{"formula": "TiSn3Se8", "case": "sheet, +1.5% uniaxial strain in its plane, at right angles to a shortest lattice vector", "xc": "MS0", "VBM depth below vacuum [eV]": 5.99}
{"formula": "W3MoS7Se", "case": "sheet", "xc": "SCAN", "remark": "doubtful", "VBM depth below vacuum [eV]": 5.83}
{"formula": "CdSn5O6", "case": "two-dimensional crystal, under an in-plane biaxial strain of -1.6%", "xc": "r2SCAN+rVV10", "remark": "doubtful", "VBM depth below vacuum [eV]": 5.03}
{"formula": "GeBiSbS4", "case": "two-dimensional crystal", "xc": "PBEsol", "remark": "doubtful", "VBM depth below vacuum [eV]": 5.96}
{"formula": "AlB3N2P2", "case": "two-dimensional crystal", "xc": "HSE06", "remark": "doubtful", "VBM depth below vacuum [eV]": 5.99}
{"formula": "VOCl", "case": "two-dimensional crystal", "xc": "r2SCAN", "VBM depth below vacuum [eV]": 5.78}
{"formula": "Sn4Se3Te", "case": "two-dimensional crystal", "xc": "HSE06", "VBM depth below vacuum [eV]": 4.21}
{"formula": "AlSe", "case": "two-dimensional crystal, under an in-plane biaxial strain of -1%", "xc": "PBEsol", "VBM depth below vacuum [eV]": 5.95}
{"formula": "PbI2", "case": "two-dimensional crystal, under an in-plane biaxial strain of -1%", "xc": "rSCAN", "VBM depth below vacuum [eV]": 6.67}
{"formula": "Hf3TiS8", "case": "two-dimensional crystal, under an in-plane biaxial strain of +3%", "xc": "HISS", "VBM depth below vacuum [eV]": 7.54}
{"formula": "ZrSnS2Se2", "case": "two-dimensional crystal, under an in-plane biaxial strain of -0.5%", "xc": "r2SCAN", "remark": "doubtful", "VBM depth below vacuum [eV]": 6.40}
{"formula": "NbSe2Cl2", "case": "two-dimensional crystal, uniaxially strained in-plane by +2%, normal to a shortest lattice vector, remaining dimensions unchanged", "xc": "r2SCAN", "VBM depth below vacuum [eV]": 5.50}
{"formula": "CrOCl", "case": "two-dimensional crystal, uniaxial ΔL/L_0 = +1% along the in-plane direction orthogonal to a shortest lattice vector", "xc": "PBEsol+U", "VBM depth below vacuum [eV]": 6.93}
{"formula": "SnS", "case": "two-dimensional crystal, lattice fixed to that of SnSe", "xc": "PBEsol", "VBM depth below vacuum [eV]": 4.91}
{"formula": "Pb2SSe", "case": "sheet", "xc": "LDA", "remark": "doubtful", "VBM depth below vacuum [eV]": 4.45}
{"formula": "MgCl2", "case": "two-dimensional crystal", "xc": "LDA", "VBM depth below vacuum [eV]": 8.33}